CCHCHCHC on N-precovered Ir(111) (3.9 N/nm²), 1.03 nm² cell; rev-vdW-DF2; shortest C–Ir bond length between adsorbate and surface: 2.00 Å; maximum C–C bond distance in the adsorbate: 1.41 Å; intra-adsorbate C–H bond length: 1.09 Å